Computed values

An In atom (bonded to 4 O; to 5 O without the defect; 2.31 Å from the defect) at an O vacancy with one H 2.6 Å away (charge -1; as H on metal; the missing O was bonded to 4 In; the metals nearest to the vacant site are In at 1.8 Å, In at 2.1 Å, In at 2.3 Å, In at 3.0 Å and In at 3.9 Å) in In<sub>2</sub>O<sub>3</sub> in the amorphous state was studied in LAK on r2SCAN geometries (remark: such values missed their lab check, which had only other elements; a learned potential made the glass; it may ionize in a larger cell; metals trap two of the electrons, and in HSE06 such forms are almost never as stable as charge +1), where its quadrupole coupling C_Q of ¹¹⁵In equals -147 MHz.
Within LAK on r2SCAN geometries, an In atom (bonded to 5 O; 3.64 Å from the defect) at interstitial H (charge -1; as H on metal; nearest metals Zn at 1.6 Å, Zn at 1.7 Å, Zn at 3.2 Å, Zn at 3.2 Å and Zn at 3.2 Å) in indium zinc oxide (amorphous, 1 In per 2 Zn) (remark: such values missed their lab check, which had only other elements; a learned potential made the glass; usually not the lowest form at this charge) is found to have a quadrupole coupling C_Q of ¹¹⁵In of -276 MHz.
Within HSE06 on r2SCAN geometries, an In atom (bonded to 5 O; 2.71 Å from the defect) at interstitial H (charge -1; as a hydroxyl; nearest metals Zn at 2.5 Å, Zn at 2.6 Å, In at 2.7 Å, In at 2.8 Å and In at 2.9 Å) in indium zinc oxide (amorphous, 2 In per 1 Zn) (remark: such values missed their lab check, which had only other elements; a learned potential made the glass; metals trap two of the electrons, and in HSE06 such forms are almost never as stable as charge +1; includes a lasting rearrangement of the glass) is found to have a quadrupole coupling C_Q of ¹¹⁵In of 186 MHz.
Within HSE06 on r2SCAN geometries, an In atom (bonded to 6 O; 2.66 Å from the defect) at interstitial H (charge -1; as a hydroxyl; nearest metals Ga at 2.4 Å, In at 2.4 Å, In at 2.5 Å, In at 2.7 Å and In at 3.5 Å) in indium gallium oxide (amorphous, 3 In per 1 Ga) (remark: such values missed their lab check, which had only other elements; a learned potential made the glass; metals trap two of the electrons, and in HSE06 such forms are almost never as stable as charge +1; includes a lasting rearrangement of the glass) is found to have a quadrupole coupling C_Q of ¹¹⁵In of 214 MHz.
Within HSE06 on r2SCAN geometries, an In atom (bonded to 4 O and 1 H; to 5 O without the defect; 2.26 Å from the defect) at an O vacancy holding one H (charge +1; as H on metal; the missing O was bonded to 2 In and 1 Ga; nearest metals Ga at 1.7 Å, In at 2.2 Å, In at 2.3 Å, Ga at 3.0 Å and Zn at 3.1 Å) in amorphous InGaZnO4 of low density (4.75 g/cm³) (remark: such values missed their lab check, which had only other elements; a learned potential made the glass) is found to have a quadrupole coupling C_Q of ¹¹⁵In of 314 MHz.
An In atom (bonded to 4 O; to 5 O without the defect; 2.75 Å from the defect) at an O vacancy holding one H (charge +1; as H on metal; the missing O was bonded to 4 In; nearest metals In at 2.1 Å, In at 2.2 Å, In at 2.4 Å, In at 2.7 Å and Zn at 3.0 Å) in amorphous In-Ga-Zn-O (In:Ga:Zn = 2:1:3) was studied in DFT (r2SCAN) (remark: such values missed their lab check, which had only other elements; a learned potential made the glass), where its quadrupole coupling C_Q of ¹¹⁵In equals -298 MHz and its field-gradient asymmetry η equals 0.82.
Within LAK on r2SCAN geometries, an In atom (bonded to 5 O; 2.63 Å from the defect) at an O vacancy holding two H (charge +2; as one H on metal and a hydroxyl; the missing O was bonded to 2 In and 1 Ga; nearest metals Ga at 1.9 Å, In at 2.2 Å, In at 2.2 Å, In at 3.4 Å and In at 3.7 Å) in amorphous In-Ga oxide (In:Ga = 2:1) (remark: such values missed their lab check, which had only other elements; a learned potential made the glass) is found to have a quadrupole coupling C_Q of ¹¹⁵In of 275 MHz.
Within r2SCAN with semicore states, an In atom (bonded to 5 O at 2.08 to 2.24 Å) in indium gallium oxide (amorphous, 1 In per 1 Ga) (pristine, quenched model 7) (remark: such values missed their lab check, which had only other elements; a learned potential made the glass; the sign means little, as η is near 1) is found to have a quadrupole coupling C_Q of ¹¹⁵In of 263 MHz.
Within LAK on r2SCAN geometries, an In atom (bonded to 5 O at 2.10 to 2.24 Å) in amorphous In-Ga-Zn-O (In:Ga:Zn = 10:1:1) (pristine, quenched model 7) (remark: such values missed their lab check, which had only other elements; a learned potential made the glass; the sign means little, as η is near 1) is found to have a quadrupole coupling C_Q of ¹¹⁵In of 185 MHz.
An In atom (bonded to 5 O; to 6 O without the defect; 3.86 Å from the defect) at an O vacancy holding one H (charge -1; as H on metal; the missing O was bonded to 4 In; nearest metals In at 2.1 Å, In at 2.1 Å, In at 2.5 Å, In at 2.6 Å and In at 2.8 Å) in amorphous In-Ga-Zn-O (In:Ga:Zn = 3:1:1) was studied in LAK on r2SCAN geometries (remark: such values missed their lab check, which had only other elements; a learned potential made the glass; it may ionize in a larger cell; metals trap two of the electrons, and in HSE06 such forms are almost never as stable as charge +1; the sign means little, as η is near 1), where its quadrupole coupling C_Q of ¹¹⁵In equals -190 MHz.
An In atom (with a share of the trapped electrons; neighbours O at 2.14, 2.20, 2.28, 2.34, 2.53 and 2.62 Å; nearest metal In at 2.69 Å; 2.66 Å from the defect) at interstitial H (charge -1; as a hydroxyl; nearest metals Ga at 2.4 Å, Ga at 2.6 Å, In at 2.7 Å, Ga at 2.9 Å and In at 2.9 Å) in indium gallium oxide (amorphous, 1 In per 2 Ga) was studied in HSE06 on r2SCAN geometries (remark: such values missed their lab check, which had only other elements; a learned potential made the glass; metals trap two of the electrons, and in HSE06 such forms are almost never as stable as charge +1; includes a lasting rearrangement of the glass), where its quadrupole coupling C_Q of ¹¹⁵In equals -347 MHz and its field-gradient asymmetry η equals 0.41.
Within LAK on r2SCAN geometries, an In atom (bonded to 5 O at 2.04 to 2.27 Å) in amorphous In-Ga-Zn-O (In:Ga:Zn = 2:3:1) (pristine, quenched model 6) (remark: such values missed their lab check, which had only other elements; a learned potential made the glass) is found to have a quadrupole coupling C_Q of ¹¹⁵In of -294 MHz.